1. kesterite Ag₂ZnSnS₄: the study of doping limits (r2SCAN, against HSE06's band edges) n-type Fermi-level limit below EC 0.134 eV, p-type Fermi level limit above Ev 0.14 eV
2. Sr3Sc4O9 in R3: HSEsol theoretical band-gap energy 5.1 eV
3. (101) Ruddlesden–Popper Ba₃Zr₂O₇ surface: r2SCAN+rVV10 IP 4.1 eV
4. Tm₆Cu₂Al in Immm, orthorhombic: r2SCAN+rVV10 (remark: 4f moments left out) magnetic moment per atom 0.0 Bohr magnetons per atom
5. Zn7In8SnP8S8 in P1, (111) surface: r²SCAN surface energy per unit area 0.7 J/m2
6. La₃AlO in Pm3̄m, cubic: r2SCAN+rVV10 surface energy γ of the lowest-energy face in its most stable termination 1.02 J/m2, electron work function for the energetically most favorable surface orientation and termination 2.55 eV
7. PrAgGa in Imm2, orthorhombic: r²SCAN cell volume per atom 23 Å3/atom
8. β-NaFeO2-type ZnGeN₂: r²SCAN effective mass of electrons 0.21 mₑ
9. (001) YRh₂Si₂ surface in I4/mmm, tetragonal: r²SCAN surface energy per unit area 1.7 J/m2
10. Gd3BiO3 in C2/m: r2SCAN+rVV10 shear modulus 45 GPa, elastic modulus (E) 117 GPa
11. HgGeSb₂ in I4̄2d, tetragonal: r2SCAN+rVV10 cell volume per atom 31 Å3/atom
12. Ag16BiGa8Al7Te32 in I-4: HSE theoretical band-gap energy 1.4 eV